First-principles data

According to optB88-vdW, V substituting for Y (site 1 of 2) in cubic Y2O3 (space group Ia-3) (1 in 16) (remark: doubtful: it includes the strain energy of another functional's geometry) has a substitution energy of 4.4 eV.

At the DFT (r2SCAN) level, a (110) slab of MgHgSe₂ (space group No. 122) (d_slab = 10.6 Å) shows an E_vac − E_CBM of 4.3 eV.

At the DFT (r2SCAN) level, a neutral Pt vacancy (4-fold site) in Ca₂Pt₃AgGe₄ (space group No. 115) (supercell of 30 atoms) shows a mean outward displacement of first-shell atoms from the defect site of 0.109 angstrom and a maximum host-atom displacement Δr_max of 0.136 angstrom.

At the r²SCAN+D3(BJ)-ATM level, a (001) slab of CuPdBiSe₃ (space group No. 19) (d_slab = 13.3 Å) shows a valence band maximum below the vacuum level of 5.2 eV.

According to DFT (LDA), a neutral Mo-on-Se antisite defect (site 7 of 8) in Ta₂WMoSe₈ (space group No. 1) (supercell of 24 atoms) has a DOS within ~0.4 eV of EF of 0.382 states/eV per atom.

According to MACE-MPA-0 (machine-learned potential), Co₄Cu₃PtNi₆ (space group No. 1) has an enthalpy of formation of 0.0 eV atom⁻¹.

At the WC level, a neutral Al-on-Ga antisite defect in GaAlS₃ (space group No. 155) (relative to the pure elements, supercell of 40 atoms) (remark: doubtful: it includes the strain energy of another functional's geometry) shows an energy of formation of -1.4 eV.

According to EV93, a (110) slab of Sr₂CaMg₃ (thickness t ≈ 9 Å (ordered-cell indices), Y substitution at the outermost Ca sites) has a workfunction of 2.8 eV.